DFT results

We ran TASK on C_i near the SiO2/4H-SiC interface, polar (0001) and (000-1) faces (0.5 Å into the 4H-SiC from interface 1, the Si face, (0001), of 4H-SiC against SiO2, bonded to 2 C + 1 Si at charge +2, bonded to 1 C + 3 Si at charge -2) (remark: one site in one model; one charge is only metastable; a lower state of another sort isn't counted; its depth differs with its charge; the same calculation in HSE06 missed its lab check) and found that its E(-1/-2) − E_V in terms of the 4H-SiC valence band edge is 2.98 eV.